Calculations on the Zn_As defect in As1 Br1 S1 (P2₁/m) (1/8 substitution) with DFT-LDA (remark: doubtful: it includes the strain energy of another functional's geometry) yield an energy of substitution of -0.37 eV.

With HSE06 hybrid DFT, we obtain for Si substituting for Ge (8-fold site) in HfGe2 (C2/c) (1 in 20) an energy of substitution of -0.06 eV.

With DFT (PBEsol), we obtain for the S_P defect in Ca5 P2 Sb1 (Fmmm) (1/8 substitution) an energy of substitution of -1.14 eV.

With DFT (PBEsol), we obtain for Co substituting for Ni in NiZnAs (F-43m) (1 in 8) an energy of substitution of 0.46 eV.

Calculations on S substituting for P in CdGePAs (Cc) (1 in 8) with r2SCAN+D3(BJ)-ATM yield an energy of substitution of 0.17 eV.

Calculations on the Te_As defect (site 4 of 4) in As4 Ga1 In7 Sb4 (Pm) (1/8 substitution) with OFR2 (remark: doubtful: it includes the strain energy of another functional's geometry) yield an energy of substitution of 0.11 eV.

With r2SCAN+rVV10, we obtain for the Be_Fe defect in Fe3 Ge1 (Pm3̄m) (1/24 substitution) (remark: doubtful: it includes the strain energy of another functional's geometry) an energy of substitution of 0.43 eV.

Calculations on the Hf_Zr defect (13-fold site) in In3 Mo1 Zr4 (P4/mmm) (1/16 substitution) with OFR2 (remark: doubtful: it includes the strain energy of another functional's geometry) yield an energy of substitution of 0.00 eV.

Calculations on the Ti_Si defect in wurtz-stannite copper zinc silicon sulfide (1/4 substitution) with MACE-MPA-0 (machine-learned potential) yield an energy of substitution of -1.55 eV.

With DFT (PBEsol), we obtain for W substituting for Mo in Ta4Mo2RuCo (R-3m) (1 in 8) an energy of substitution of 0.28 eV.

With SevenNet-0 (machine-learned potential), we obtain for Zr substituting for La in LaRuFeSi2 (I-4m2) (1 in 5) an energy of substitution of 0.51 eV.

With PET-OMat-S+D3(BJ) (machine-learned potential), we obtain for the Sb_Te defect (next to 4 Zn) in Hg1 S2 Te1 Zn2 (P3m1) (1/8 substitution) an energy of substitution of 1.35 eV.

Calculations on the Na_Pt defect in In2 Pt1 (Fm3̄m) (1/8 substitution) with MACE-MPA-0 (machine-learned potential) yield an energy of substitution of 2.59 eV.

Calculations on Sc substituting for Ca in CaGeO3 perovskite (Pnma) (1 in 8) with r2SCAN meta-GGA yield an energy of substitution of 0.39 eV.

Calculations on the Mg_Ti defect in Al6 Cu1 Ti1 (P4/mmm) (1/4 substitution) with DFT (PBEsol) yield an energy of substitution of 1.36 eV.

Calculations on the As_Se defect in Cd2 Se1 Te2 Zn1 (Cm) (1/6 substitution) with r2SCAN meta-GGA yield an energy of substitution of 1.94 eV.